First-principles data

compound & symmetry & case & theory & remark & result \\
\hline
hexagonal Cd$_4$Pd$_2$GaAl & P-6m2, #187 & - & r²SCAN & - & DOS near E$_F$ (about ±0.2 eV) 0.213 states/eV per atom \\
Ni5Ag & P4/mmm & - & DFT-LDA & - & DOS near E$_F$ (about ±0.2 eV) 1.577 states/eV per atom; spin polarisation in the vicinity of the Fermi level -75.30 %; largest local magnetic moment (spin contribution) 0.612 Bohr magnetons \\
tetragonal YNbSn & P4/nmm, #129 & - & HSE & - & DOS near E$_F$ (about ±0.2 eV) 0.873 states/eV per atom \\
tetragonal SrCaGa & P4/nmm, #129 & - & r²SCAN & - & DOS near E$_F$ (about ±0.2 eV) 1.003 states/eV per atom \\
Au2Br3Cl & Pm & at 8 GPa & r2SCAN+D3(BJ) & - & DOS near E$_F$ (about ±0.2 eV) 0.473 states/eV per atom \\
FeSi-type PtAl & - & [110], [001] shear strain component = +2.25% & r2SCAN-L & - & DOS near E$_F$ (about ±0.2 eV) 0.220 states/eV per atom; E(ε) − E(0) 1.747 meV atom⁻¹; shear component of the stress tensor 1.671 GPa \\
Hf4IrAu & P4/mmm & - & TM & - & DOS near E$_F$ (about ±0.2 eV) 0.493 states/eV per atom \\
tetragonal Au$_3$Hg$_2$ & I4/mmm, #139 & - & DFT-LDA & doubtful & DOS near E$_F$ (about ±0.2 eV) 0.327 states/eV per atom \\